DFT results

According to r²SCAN, Ni5Hf (Cmmm) ((100)-plane biaxial strain: -3%) has a volume of 11.6 Å³/atom.

According to PET-OMAD-S (machine-learned potential), Sn2Ag2Ba (I4/mmm) (biaxially strained by +1.5% in the (100) plane, cell otherwise fixed) has an energy relative to the unstrained cell of 4.626 meV/atom and a mean in-plane stress, positive in tension of 1.819 GPa.

At the r²SCAN+D3(BJ) level, PF3 (Ama2) (at p = 1 GPa) (remark: without LO-TO splitting) shows a highest zone-center phonon frequency of 845 cm-1.

According to WC, Ru3Ti (Pm-3m) (same cell size and shape as TiCo3) (remark: without LO-TO splitting) has a highest zone-center phonon frequency of 389 cm-1.

According to r²SCAN, Mo2SbP (Pmn21) has a density of 8.402 g/cm³, a mean distance to the nearest neighbour of 2.526 Å, a lattice constant a of 3.376 Å, a lattice constant b of 6.211 Å, a lattice constant c of 6.497 Å and a mean distance from the Sb site to its 8 nearest neighbours of 2.837 Å.

According to PBEsol+D3(BJ), SnZnCu2S4 (I-4) (biaxially strained by +2.4% in the (001) plane, cell otherwise fixed) has an energy relative to the unstrained cell of 12.30 meV/atom and a mean in-plane stress, positive in tension of 4.166 GPa.

At the GGA-PBEsol level, Zn2Mg2S3Te (Amm2) shows a hole mass (harmonic mean over directions) of 0.401 m_e, a shear modulus (Hill average) of 21.48 GPa, a Young's modulus (Hill average) of 57.28 GPa, a Poisson's ratio (Hill average) of 0.334 and a longitudinal speed of sound in a polycrystal of 4.866 km/s.

According to HSE06, Ru2LaGeP (I4mm) ((001)-plane biaxial strain: -1%) (remark: without LO-TO splitting) has a highest zone-center phonon frequency of 377 cm-1.